CaLu2Se4 (space group R-3m, #166) / HSE06+D3 / formation energy: -2.10 eV/atom